CaSr3O4 in Pm-3m, no. 221 by DD-r2SCANH with spin-orbit coupling → computed band gap 6.20 eV
NASICON-type NaZr2P3O12 by r2SCAN+rVV10 → computed band gap 4.98 eV
(PH4)Br·3HF in R3 by r2SCAN+rVV10 → computed band gap 5.39 eV
Ti2MgO5 in C2/c, no. 15 by hybrid DFT (HSE06) → computed band gap 4.35 eV; vs observed: Ti2MgO5 (Cmcm): band gap = 3.6 eV (298 K)